First-principles data

Formula, Symmetry, Functional, Result
Br3 Ca6 N2 P1, C2/m, r2SCAN + SOC, valence-band spin splitting Δ_v 0.00 meV; valence-band spin-splitting coefficient α 0.00 eV Å; conduction-band spin splitting 0.00 meV; k-linear conduction-band spin-splitting coefficient 0.00 eV Å
Ce1 S4 Th1, P4/mmm, r2SCAN shifted to the HSE06 gap, ordinary refractive index at 589 nm 4.24; index of refraction along c at a wavelength of 589 nm 4.28